First-principles data

Within r2SCAN+rVV10//rev-vdW-DF2, Me-amd adsorbed on Al/Rh-terminated RhAl(110) (Me-amd: N,N'-dimethylacetamidinate) (remark: the same calculation in rev-vdW-DF2 missed its lab check) is found to have a reaction energy to form it from the gases CH4, NH3 and H2 of 3.62 eV.
CH3CH2CH on Ru(10-11) was studied in RPBE//rev-vdW-DF2 (remark: the same calculation in rev-vdW-DF2 missed its lab check; some starts fell apart, so it may be short-lived), where its formation energy referenced to gas-phase CH4 and H2 equals 2.25 eV.